bilayer of BiTeI (Te-Bi-I from the bottom) in AbC CbA stacking, stacking listed bottom to top, anions in uppercase | r²SCAN+rVV10 (remark: not checked against measurements) | energy relative to AbC AcB stacking 86.97 meV per unit cell | interlayer spacing between the facing atomic planes 4.078 Å | electrostatic potential step (vacuum above minus below) -740.9 mV
a bilayer of SnSSe (S-Sn-Se from the bottom) on SnS2 in AbC BaC stacking, sites lettered from the bottom, anions in capitals, strained to a common lattice | HSE06-D3(BJ) on r²SCAN+rVV10 geometries (remark: not checked against measurements; sensitive to the layer spacing, which this method didn't relax) | energy relative to AbC AcB stacking -4.15 meV per unit cell
PtSSe(Se-Pt-S)/SnS$_2$, halfway between AbC AcB and AbC BaC, PtSSe on top and its atoms listed from the bottom, stacking sequence read from the bottom up, capital letters denote anions, lattice-matched by strain | LDA (remark: not checked against measurements) | energy relative to AbC AcB stacking 26.75 meV per unit cell | interlayer spacing between the facing atomic planes 2.987 Å | electrostatic potential step (vacuum above minus below) -702.8 mV
PtSSe (Se-Pt-S from the bottom) on PtSe$_2$ bilayer in AbC CbA stacking, stacking sequence read from the bottom up, capital letters denote anions, lattice-matched by strain | HSE06-D3(BJ) on r²SCAN+rVV10 geometries (remark: not checked against measurements; sensitive to the layer spacing, which this method didn't relax) | energy relative to AbC AcB stacking 192.05 meV per unit cell